Calculated properties

Q: What does RPBE on r2SCAN+rVV10 geometries give for one rhenium atom on an unsupported InSe monolayer with one selenium vacancy on the upper side (remark: the same calculation in r2SCAN+rVV10 missed its lab check)?
A: The E_ads at the most favorable site, referenced to the isolated atom, positive for binding is 4.65 eV, the energy of the transition state for crossing the sheet, with the free atom as zero is -2.02 eV, the energy of the lowest-energy site referenced to the adatom on the pristine sheet is -4.53 eV and the ETS for penetration vs. adatom on the pristine sheet is -1.89 eV.

Task: estimate the DFT-r2SCAN result for MgAl2O4 (Fd-3m) (spinel structure, in tension along [110], other stresses relaxed) (remark: past the first instability in r2SCAN).
Answer: lateral strain in the [001] direction at 17.5% elongation -13.5 %, lateral strain in the [001] direction at 20% elongation -14.7 %, lateral strain in the [001] direction at 22.5% elongation -15.8 %, lateral strain in the [001] direction at 25% elongation -16.5 %, lateral strain in the [001] direction at 27.5% elongation -17.1 % and lateral strain in the [001] direction at 30% elongation -17.7 %

Q: What does r2SCAN + harmonic transition-state theory give for H hopping between interstitial positions in tantalum mononitride (P6̄2m) (∥ (001) plane, direction of lowest diffusivity, no quantum tunneling) (remark: not checked against measurements)?
A: The log10 of the diffusion coefficient in m²/s at 100 °C is -47.8, the log10 of the diffusion coefficient in m²/s at 400 °C is -28.9, the log10 of the diffusion coefficient in m²/s at 800 °C is -20.1 and the log10 D0 (D0 in m²/s, T = 400 °C) is -5.3.

Task: estimate the r2SCAN on HSE06 geometries result for a defect pair of B replacing Si and a Na interstitial in low quartz (silicon dioxide) (charge -1, spin 1/2, about C1 symmetry, nucleus: O with 2 Si at 1.60 to 1.75 Å and 1 Na at 2.23 Å, 1.75 Å from the atom with the most spin) (remark: this charge is never the stable one).
Answer: ¹⁷O quadrupole coupling constant -4.51 MHz and integrated spin magnetization in the atom's Voronoi volume 0.127 electrons